Calculations on C substituting for Si adjacent to H in an interstitial position in beta-Si$_{3}$N$_{4}$ (charge 0, spin 1/2, about Cs symmetry, nucleus: Si with 4 N at 1.73 Å, 4.87 Å from the atom with the most spin, mean of 2 alike) with r2SCAN on HSE06 geometries (remark: this charge is never the stable one; the isotropic part lacks core polarization) yield a ²⁹Si a$_{iso}$ of -3.50 MHz and a ²⁹Si dipolar hyperfine coupling T (A∥ = a$_{iso}$ + 2T) of -0.27 MHz.
With HSE06, we obtain for Y in an interstitial position in diamond cubic Si (Fd$\bar{3}$m) (charge +1, spin 1, about C3v symmetry, nucleus: Si with 4 Si at 2.34 to 2.54 Å and 1 Y at 2.82 Å, 2.82 Å from the atom with the most spin, mean of 3 alike) (remark: the ground state is unsure; the isotropic part lacks core polarization) a ²⁹Si a$_{iso}$ of 2.07 MHz and a ²⁹Si dipolar hyperfine coupling T (A∥ = a$_{iso}$ + 2T) of -1.97 MHz.
With r2SCAN on HSE06 geometries, we obtain for O substituting for C adjacent to F in an interstitial position in 4H-SiC (P6$_{3}$mc) (4H polytype, charge 0, spin 1/2, on the quasi-cubic site of C, about Cs symmetry, nucleus: Si with 4 C at 1.89 to 1.90 Å, 3.3 Å from the atom with the most spin) (remark: the isotropic part lacks core polarization) a ²⁹Si a$_{iso}$ of -90.9 MHz and a ²⁹Si dipolar hyperfine coupling T (A∥ = a$_{iso}$ + 2T) of -2.19 MHz.
Calculations on vanadium (V, which isn't a vacancy) on Si's site in alpha-quartz SiO2 (P3221) (charge 0, spin 1/2, about C2 symmetry, nucleus: Si with 4 O at 1.61 to 1.62 Å, 3.14 Å from the atom with the most spin, mean of 2 alike) with PBEsol on HSE06 geometries (remark: the isotropic part lacks core polarization) yield a ²⁹Si a$_{iso}$ of -20.4 MHz and a ²⁹Si dipolar hyperfine coupling T (A∥ = a$_{iso}$ + 2T) of -1.44 MHz.